Simulation summary

Sc12TiAl3 (space group P4/mmm) by DFT (r2SCAN) → ω_p 1.85 eV, v_F,rms 1.88 ×10⁵ m/s, product of resistivity and mean free path 31.4 ×10⁻¹⁶ Ω m², ħω_p,min 1.53 eV, maximum Drude plasma frequency 1.99 eV, product of resistivity and electron mean free path along the most favourable axis 26.5 ×10⁻¹⁶ Ω m²
ZnSr₂Ge₂Si (space group P6₃/mmc, No. 194) by DFT (r2SCAN) → size of the Zn NMR quadrupolar coupling C_Q 36.6 MHz, frequency of the uppermost Zn NQR line 11.0 MHz, electric field gradient V_zz at Ge -7.00 ×10²¹ V/m², electric field gradient asymmetry η at the germanium nucleus 0.00, size of the Ge NMR quadrupolar coupling C_Q 33.2 MHz, frequency of the uppermost Ge NQR line 5.53 MHz
SnBa₂S₄ (space group P2₁/c, No. 14) by r2SCAN+rVV10 → bulk modulus B_0 38 GPa
BaAg4Sb3 (space group P4/mmm) by r2SCAN+rVV10 → real dielectric function ε_1(633 nm) 8.0, imaginary part of the dielectric constant at a wavelength of 633 nm 11
Fe₂CeF₈ (space group Cm, No. 8) by r2SCAN+U → Ce 5d PDOS per atom integrated over occupied states 0.9, normalized first moment of the occupied Ce 5d projected density of states about the VBM -6.20 eV, Ce 4f PDOS per atom integrated over occupied states 1.1, normalized first moment of the occupied Ce 4f projected density of states about the VBM -0.37 eV, Fe 3d PDOS per atom integrated over occupied states 5.8, normalized first moment of the occupied Fe 3d projected density of states about the VBM -5.92 eV
TiSeS (space group P2₁/m, No. 11) by r2SCAN+rVV10 → closest Ti–S contact distance 2.41 Å, closest Ti–Se contact distance 2.54 Å
Rh3PdPt4 (space group I4/mmm) by DFT (r2SCAN) → color coordinate L* 90, a* coordinate in CIELAB color space 0.00, CIELAB b* (+ yellow, − blue) 2, CIELAB chroma 2
RhNiB (space group C2/m, No. 12) by DFT (r2SCAN) → (ρλ)_max (worst transport axis) 11.6 ×10⁻¹⁶ Ω m²
Al₄NiMn₃ (space group Pmmm, No. 47) by DFT (r2SCAN) → avg. Bader vol. (Mn) 16.1 Å3, avg. Bader vol. (Ni) 17.8 Å3, avg. Bader vol. (Al) 9.9 Å3
In₆Au₄K (space group P6̄m2, No. 187) by DFT (r2SCAN) → ω_p 5.08 eV, v_F,rms 9.09 ×10⁵ m/s, product of resistivity and mean free path 18.0 ×10⁻¹⁶ Ω m², ħω_p,min 4.52 eV, maximum Drude plasma frequency 6.05 eV, product of resistivity and electron mean free path along the most favourable axis 13.3 ×10⁻¹⁶ Ω m²
NpAl3 (space group Pm-3m) by DFT (r2SCAN) → absolute value of the spin moment μ_S at the Np site (SOC included) 3.34 μB
Pu₂Na₂CsBr₇ (space group I4/mmm, No. 139) by r2SCAN+rVV10 → Pu atomic magnetic moment μ(Pu) 5.48 μB
In₃Y₇C₂ (space group Cmmm, No. 65) by DFT (r2SCAN) → ε″ (interband, 3 eV) 13, ε″ (interband, 5 eV) 7.4
Pd2PtZn (space group P4/mmm) by DFT (r2SCAN) → G 66.8 GPa, E 180 GPa, Poisson ratio 0.35, mass density 13.6 g/cc, B 195 GPa, universal anisotropy factor A_U 0.99
Cu₃Y₂Ca (space group P4/mmm, No. 123) by DFT (r2SCAN) → closest Y–Cu contact distance 2.92 Å, closest Ca–Cu contact distance 3.14 Å
C₁₁H₁₄O₄ (space group P2₁, No. 4) by r2SCAN+rVV10 shifted to the HSE06 gap → long-wavelength refractive index 1.69, ε_∞ 2.87, refractive index at a wavelength of 589 nm 1.72, birefringence Δn at long wavelengths 0.086, birefringence (λ = 589 nm) 0.095, ν_d 35
BiVO₅P (space group P1̄, No. 2) by r2SCAN+U shifted to the HSE06 gap → long-wavelength refractive index 2.04, ε_∞ 4.15, refractive index at a wavelength of 589 nm 2.21, birefringence Δn at long wavelengths 0.096, birefringence (λ = 589 nm) 0.230, energy at which direct absorption first reaches 1 per micrometre 2.26 eV
K5CuAs2 (space group R-3m) by hybrid DFT (HSE06) → computed energy band gap 1.46 eV
NiZr₃S (space group Pnma, No. 62) by DFT (r2SCAN) → volume 18.5 Å³ per atom
V₅Ge₃ (space group P6₃/mcm, No. 193) by DFT (r2SCAN) → magnetization M 0.20 μB per atom
ZnGa6Sn2 (space group C2/m) by DFT (r2SCAN) → mass density 6.14 g/cc
SrRbI₂Br (space group P4/mmm, No. 123) by r2SCAN+rVV10 → effective mass of electrons in the (001) plane 0.39 mₑ, electron effective mass along the c axis 0.38 mₑ
InAg₉Mg₂ (space group P4/mmm, No. 123) by DFT (r2SCAN) → reflectance (λ = 450 nm) 59 %, reflectance (λ = 550 nm) 74 %, reflectance (λ = 633 nm) 88 %, reflectance (λ = 650 nm) 90 %
YLa₂Rb₃Te₆ (space group C2/m, No. 12) by r2SCAN+rVV10 → electric field gradient V_zz at La 2.10 ×10²¹ V/m², electric field gradient asymmetry η at the lanthanum nucleus 0.03, size of the La NMR quadrupolar coupling C_Q 10.5 MHz, frequency of the uppermost La NQR line 2.24 MHz, electric field gradient V_zz at Y 0.141 ×10²¹ V/m², electric field gradient asymmetry η at the yttrium nucleus 0.65